DFT results

gaseous CoCl2(NH2), name: amidodichlorocobalt / binary-encounter-Bethe (BEB) theory on Hartree-Fock orbitals with an ωB97M-V threshold (remark: not checked against measurements; Hartree-Fock's electronic state may differ from DFT's) / total electron ionization (EI) cross-section maximum 11.0 Å² / E(σ_max) for electron-impact ionization 77 eV
wurtzite AlN (space group P63mc), O on N's site next to a vacancy of N, charge +1, spin 1/2, about Cs symmetry, nucleus: N with 4 Al at 1.88 to 1.90 Å, 3.56 Å from the atom with the most spin, mean of 2 alike / HSE06 / principal component of A(¹⁴N) with the smallest absolute value 10.2 MHz / nitrogen-14 hyperfine interaction tensor eigenvalue with the middle absolute value 10.2 MHz / largest-magnitude principal value of the ¹⁴N hyperfine tensor 14.2 MHz / core contribution to A_iso(¹⁴N) -1.01 MHz